Simulation summary

According to MEAM (force field), Ni3Fe2Mn in Pmmm (remark: without LO-TO splitting) has a highest-frequency Γ mode without LO–TO splitting of 267 cm-1.
At the DFT-LDA level, AlCu2Mo(1 1 0) surface in P4/mmm (film thickness 3.9 Å) shows a vacuum work function of 4.58 eV.